Simulation summary

compound & space group & system & method & result \\
\hline
BaSr4Ir & C2/c & 193Ir Mössbauer spectrum & r2SCAN & isomer shift against Ir metal (Ir) 2.98 mm/s \\
ScZr$_{2}$Zn$_{5}$ & I4/mmm & - & r2SCAN & reflectance (450 nm) 51 %; reflectance (550 nm) 53 %; reflectance (633 nm) 47 %; reflectance (650 nm) 48 % \\
FrBi$_{2}$F$_{7}$ & Cmmm & - & HSE06 & computed least direct gap 4.90 eV; computed band gap with spin-orbit coupling 3.86 eV; computed least direct gap with spin-orbit coupling 3.93 eV \\
C$_{28}$H$_{26}$CuN$_{4}$O$_{6}$ & P$\bar{1}$ & - & r2SCAN+rVV10 & electrons per atom (filled shells, C 2p) 2.7; band centre from the valence band top (filled shells, C 2p) -5.21 eV; electrons per atom (filled shells, O 2p) 4.7; band centre from the valence band top (filled shells, O 2p) -3.62 eV \\